Computed values

* hexagonal B1 Mg2 N3 Zn1 in P63/mmc, no. 194: PBEsol theoretical bandgap energy 0.88 eV
* cubic Cs2 F6 Li1 N1 in Fm-3m, no. 225, at 9 GPa: LDA theoretical bandgap energy 2.76 eV
* Li2USe3 in C2/m: HSE06 theoretical bandgap energy 0.00 eV
* tetragonal Lu1 N1 O1 V1 in P4/mmm, no. 123: HSE06 theoretical bandgap energy 1.98 eV
* orthorhombic Au2 Pd1 in Cmcm, no. 63: r2SCAN theoretical bandgap energy 0.00 eV
* tetragonal Cd5 O1 Te4 in I-4m2, no. 119, -3.6% uniaxial strain along [001]: r2SCAN theoretical bandgap energy 0.98 eV
* CsRbO2 in C2/c, on the lattice of CsKO2: HLE17 theoretical bandgap energy 3.58 eV
* PdB2F8 in C2/m: HSE12s (remark: doubtful: a missing or small moment may come from starting with too little spin, or none) theoretical bandgap energy 3.28 eV